Simulation summary

## GaIn<sub>2</sub>P<sub>2</sub>Sb (P3m1)
GGA-PBE results
wavenumber of the lowest-lying optical phonon at the Brillouin zone centre (negative if imaginary): 35.02 1/cm